First-principles data

compound, symmetry, expt., method, result
inverse spinel NiFe2O4, Imma, "NiFe2O4 (spinel, Fd-3m): density 5.38 g/cm³ (298 K)", r²SCAN, D_calc 5.44 g cm⁻³; E_hull (compound itself excluded from the hull) -42 meV/atom; atomisation energy per atom 5.19 eV atom⁻¹
Cu3Hg2Be2Ga3Te10, C2, -, r2SCAN+rVV10, D_calc 6.37 g cm⁻³; E_hull (compound itself excluded from the hull) 18 meV/atom; atomisation energy per atom 3.07 eV atom⁻¹
Mo36N19, Cm, -, r²SCAN, D_calc 9.47 g cm⁻³; E_hull (compound itself excluded from the hull) 20 meV/atom; atomisation energy per atom 5.70 eV atom⁻¹; density of states at the Fermi energy 0.42 per eV per atom
Sc3CO2, P6_3/mmc, -, r²SCAN, D_calc 4.19 g cm⁻³; atomisation energy per atom 6.53 eV atom⁻¹; density of states at the Fermi energy 0.276 per eV per atom
AlF2, Imma, -, r²SCAN, D_calc 2.63 g cm⁻³; E_hull (compound itself excluded from the hull) 190 meV/atom; atomisation energy per atom 5.03 eV atom⁻¹
RaBa3SrO(O2)4, P4/nmm, -, r²SCAN, D_calc 6.04 g cm⁻³; E_hull (compound itself excluded from the hull) 20 meV/atom
ThAl4C4, I4/m, -, r²SCAN, D_calc 5.72 g cm⁻³; E_hull (compound itself excluded from the hull) -28 meV/atom; atomisation energy per atom 5.97 eV atom⁻¹
K3Y3Sb4, I-43d, -, r²SCAN, D_calc 3.90 g cm⁻³; E_hull (compound itself excluded from the hull) 446 meV/atom; atomisation energy per atom 3.13 eV atom⁻¹